DFT results

Task: estimate the LDA on r²SCAN+rVV10 geometries result for a free-standing (001) film of 6 cation layers cut from polar orthorhombic (Pca21) Hf0.5Zr0.5O2 (polar axis c, Hf and Zr in alternate planes, with 2 × (O replaced by NH) on each face per 26 Å² cell, faces named by its polarization as cut) (remark: not checked against measurements; the film left that phase as it relaxed, and what it became depends on the search; rough, as the bare film leaves this phase).
Answer: energy of reaction of the bare film with NH₃ to release H₂O, per O replaced by NH (exothermic if negative) 0.923 eV